First-principles data

Q: What does r2SCAN give for a neutral missing Sb atom (site 5 of 7) in In₃Ga₂Al₂Sb₇ (space group Cm) (calculated in a cell of 42 atoms)?
A: The average outward displacement of the defect's nearest neighbors is -0.385 Å and the maximum change in position of a host atom is 0.591 Å.

Task: estimate the r2SCAN result for a neutral In-on-Cu antisite (site 1 of 4) in Cu8In3Sn (space group P3m1) (36-atom cell).
Answer: average outward displacement of the defect's nearest neighbors 0.099 Å and maximum change in position of a host atom 0.124 Å

Q: What does r2SCAN give for a neutral Sc-on-Ca antisite in CaScAu4Al2 (space group R-3m) (32-atom cell)?
A: The average outward displacement of the defect's nearest neighbors is -0.080 Å and the maximum change in position of a host atom is 0.143 Å.

Q: What does r2SCAN give for a neutral Zn vacancy (site 2 of 3) in Mg2Zn5Te7 (space group Imm2) (28-atom cell)?
A: The average outward displacement of the defect's nearest neighbors is -0.147 Å and the maximum change in position of a host atom is 0.253 Å.

Task: estimate the r2SCAN result for a neutral missing Nb atom in NbRh₇ (space group Fm3̄m) (calculated in a cell of 32 atoms).
Answer: average outward displacement of the defect's nearest neighbors -0.015 Å and maximum change in position of a host atom 0.015 Å

Task: estimate the r2SCAN result for a neutral missing K atom in K₂MnI₅ (space group I4mm) (calculated in a cell of 32 atoms).
Answer: average outward displacement of the defect's nearest neighbors 0.186 Å and maximum change in position of a host atom 0.260 Å

Task: estimate the r2SCAN result for neutral antisite Y on the Sb sublattice (site 2 of 3) in Y₆AsSb₅ (space group C2/m) (calculated in a cell of 36 atoms).
Answer: average outward displacement of the defect's nearest neighbors 0.217 Å and maximum change in position of a host atom 0.594 Å

Task: estimate the PBEsol result for neutral antisite vanadium on the Fe sublattice in VCrFeSi (space group F4̄3m) (calculated in a cell of 32 atoms).
Answer: average outward displacement of the defect's nearest neighbors 0.036 Å and maximum change in position of a host atom 0.039 Å

Q: What does r2SCAN give for neutral antisite Mo on the Hf sublattice (8-fold site) in Hf₅Mo₅Ge₆ (space group P321) (calculated in a cell of 32 atoms)?
A: The average outward displacement of the defect's nearest neighbors is -0.052 Å and the maximum change in position of a host atom is 0.075 Å.

Task: estimate the r2SCAN result for a neutral missing O atom (next to 2 Ta) in ordered KTa₀.₇₅Nb₀.₂₅O₃ (space group Im3̄m) (calculated in a cell of 40 atoms).
Answer: average outward displacement of the defect's nearest neighbors 0.066 Å and maximum change in position of a host atom 0.068 Å

Q: What does r2SCAN give for a neutral missing Ni atom in Ru₂CoNi₂Al₅ (space group P4/mmm) (calculated in a cell of 40 atoms) (remark: doubtful: the result may have an error that comes from the set-up or the analysis)?
A: The average outward displacement of the defect's nearest neighbors is -0.009 Å.

Q: What does r2SCAN give for a neutral missing Cd atom (site 4 of 4) in ordered CdS₀.₇₅Se₀.₂₅ (space group Pm) (calculated in a cell of 32 atoms)?
A: The average outward displacement of the defect's nearest neighbors is -0.110 Å and the maximum change in position of a host atom is 0.256 Å.